When a free-standing 2D crystal of monoclinic H$_4$SnN$_2$F$_2$ [C2/m, No. 12] (1 layer) is calculated with rev-vdW-DF2, the electron affinity is 2.77 eV.

When the (100) surface of In5P2Sb3 [Imm2] (4.4 Å film) is calculated with GGA-PBEsol, the electron affinity is 3.68 eV.

When the rhombohedral ordered In$_{0.5}$Al$_{0.5}$Sb (11-20) surface [R3m, No. 160] (9.1 Å film) is calculated with GGA-PBE, the electron affinity is 3.89 eV.

When the (11-20) surface of In5NAs4 [R3m] (8.5 Å film) is calculated with GGA-PBE, the electron affinity is 4.42 eV.

When a free-standing 2D crystal of berndtite (SnS$_2$) [P-3m1, No. 164] (1 layer) is calculated with PBE+D3(BJ), the electron affinity is 5.19 eV. Experimentally, SnS2 (P-3m1) has an electron affinity of 4.2 eV.

We ran DFT-LDA on the (11-20) surface of CsAsF6 [R-3] (11.1 Å film) and found that its electron affinity is 4.08 eV.

When the (110) surface of vacancy-ordered double perovskite Cs2SnCl6 [Fm-3m] (11.0 Å film) is calculated with vdW-DF-cx, the electron affinity is 4.44 eV.

We ran GGA-PBE on a (001)-cut slab of SrS (about 12 Å thick, with Ba for the outermost Sr) and found that its electron affinity is 1.57 eV.

We ran DFT-LDA on the monoclinic Bi$_4$AsTe$_4$I (010) surface [C2/m, No. 12] (8.7 Å film) and found that its electron affinity is 4.83 eV.

When the trirutile Li$_2$TiF$_6$ (001) surface (13.6 Å film) is calculated with r²SCAN, the electron affinity is 3.66 eV.

We ran PBEsol+D3(BJ) on the (100) surface of GeSiO4 [C2/m] (8.7 Å film) and found that its electron affinity is 6.11 eV.

We ran GGA-PBE on the tetragonal ZrO$_2$ (100) surface (5.4 Å film) and found that its electron affinity is 2.28 eV. When ZrO2 (phase not stated) is measured, the electron affinity is 2.5 eV.

When a free-standing 2D crystal of monoclinic HfSnS$_4$ [C2/m, No. 12] (2 layers) is calculated with GGA-PBEsol, the electron affinity is 6.29 eV.

When the monoclinic Sc$_2$AlN$_3$ (001) surface [C2/m, No. 12] (5.9 Å film) is calculated with r²SCAN, the electron affinity is 1.44 eV.

When the orthorhombic In$_2$AlPAs$_2$ (010) surface [Imm2, No. 44] (18.7 Å film) is calculated with GGA-PBEsol, the electron affinity is 4.09 eV.

We ran GGA-PBE on the monoclinic Ge$_2$SiN$_4$ (010) surface [P2$_1$/m, No. 11] (7.6 Å film) and found that its electron affinity is 4.97 eV.

When the rhombohedral InGaS$_3$ (11-20) surface [R3c, No. 161] (12.7 Å film) is calculated with DFT-LDA, the electron affinity is 5.32 eV.

When the trigonal ordered Cd$_{0.5}$Zn$_{0.5}$O (11-20) surface [P3m1, No. 156] (5.1 Å film) is calculated with GGA-PBEsol, the electron affinity is 4.73 eV.

We ran GGA-PBE on the GaSb (110) surface (8.6 Å film) and found that its electron affinity is 3.76 eV. Experiment gives it an electron affinity of 4.06 eV (single crystal, (110) face, photoelectric threshold minus gap).

We ran WC on a free-standing 2D crystal of monoclinic W$_2$MoS$_6$ [Cm, No. 8] (2 layers) (remark: doubtful) and found that its electron affinity is 4.08 eV.

We ran SCAN on the (11-20) surface of In2AlP2As [P3m1] (4.1 Å film) and found that its electron affinity is 3.63 eV.

We ran DFT-LDA on a free-standing 2D crystal of 2H-WSSe (2 layers) (remark: doubtful) and found that its electron affinity is 3.33 eV.

We ran r²SCAN+D4 on a free-standing 2D crystal of monoclinic ordered Sb$_2$Se$_{0.5}$S$_{2.5}$ [Cm, No. 8] (2 layers) (remark: doubtful) and found that its electron affinity is 4.83 eV.

When the trigonal Sn$_2$SiGe$_3$ (11-20) surface [P3m1, No. 156] (4.2 Å film, hydrogen-capped) is calculated with GGA-PBE, the electron affinity is 3.35 eV.